DFT results

crystal & system & method & remark & ⁷¹Ga quadrupole coupling constant (C_Q) [MHz] & electric-field-gradient (EFG) asymmetry η \\
\hline
low-density a-InGaZnO4 (ρ = 5.24 g/cm³) & Ga atom (bonded to 5 O at 1.84 to 2.13 Å), defect-free, quenched sample 5 & DFT (r2SCAN) & such values missed their lab check; a learned potential made the glass & 11.7 & 0.72 \\